{"formula": "Ir", "sg": "Fm-3m", "case": "freestanding [100]-oriented nanowire, 0.65 nm in diameter,, 9-atom repeat unit, axial transport at 300 K", "xc": "PBEsol + non-self-consistent spin-orbit coupling on rescaled r2SCAN geometries", "remark": "not checked against measurements; functionals differ widely on its moments; its moments gain little, and may vanish with more k-points", "ballistic Landauer conductance [G₀]": 4.21, "ballistic electrical conductance divided by cross-section area [×10¹⁵ S/m²]": 0.987, "ballistic conductance per area normalized to the bulk value": 0.507, "σ/σ_bulk in the constant relaxation time approximation with τ = τ_bulk": 0.146}
{"formula": "CoSi₂", "sg": "Fm-3m", "case": "freestanding [110]-oriented nanowire, 1.32 nm in diameter,, longitudinal transport at 300 K, one 41-atom Co₁₄Si₂₇ unit per period", "xc": "r2SCAN meta-GGA", "remark": "not checked against measurements; magnetic here, unlike the bulk, perhaps spuriously; functionals differ widely on its moments; its moments gain little, and may vanish with more k-points; another spin state competes", "ballistic conductance at -0.2 eV relative to the Fermi level [G₀]": 10.7, "ballistic conductance at -0.1 eV relative to the Fermi level [G₀]": 10.7, "ballistic conductance at +0.1 eV relative to the Fermi level [G₀]": 10.0, "ballistic conductance at +0.2 eV relative to the Fermi level [G₀]": 10.9}